Simulation summary

Ta2O5 (tantalum(V) oxide) in Cmmm, substitutional Pd on the Ta site, 12.5% Pd / hybrid DFT (HSE06) / theoretical maximum gap around the Fermi energy: 1.322 eV / theoretical energy of the lowest unoccupied state relative to the highest occupied state: 0.623 eV / net spin magnetic moment per cell: 1 μB / largest on-site spin moment: 0.327 μB [experiment: undoped Ta2O5 (phase not stated): band gap = 3.9 eV]
magnesium scandium manganese sulfide (Mg2Sc2MnS6) in C2/m, (110) surface plane, 10.4 Å film / hybrid DFT (HSE06) / mean nearest-neighbour distance: 2.465 Å / geometric slab thickness excluding atomic radii: 10.08 Å / shortest interatomic distance d_min: 2.386 Å
calcium iridium boride (CaIr2B2) in Fddd, (010) surface plane, 6.9 Å film / rMS-RPBEl (remark: doubtful: it includes the strain energy of another functional's geometry) / γ_surf: 1.9 J m⁻²
Pd-Ag compound Pd4Ag in C2/m, substitutional Cu on the Pd site (next to 4 Ag and 8 Pd), 1 in 28 / hybrid DFT (HSE06) / DOS within ~0.4 eV of E_F: 0.926 states/eV per atom
barium gallium tin arsenide (Ba2GaSnAs) in P-1, neutral antisite Sn on the As sublattice, 30-atom cell, from the pure elements / DFT-PBEsol / formation energy E_f: 1.9 eV
Rb2LaBiS4 in P2/m, neutral S vacancy (next to 1 Bi and 2 La), 32-atom cell, from the pure elements / r2SCAN+D4 / formation energy E_f: 3.7 eV
BaSrZrMnO6 in F-43m / LDA+U (remark: not the ground state; doubtful) / hole effective mass (harmonic mean over directions): 1.165 m0
scandium titanium carbide (Sc8TiC6) in P1, close pair / DFT-PBEsol (remark: doubtful: the cell, or its vacuum, may be too small for this result) / pair interaction energy (negative = attractive): -0.043 eV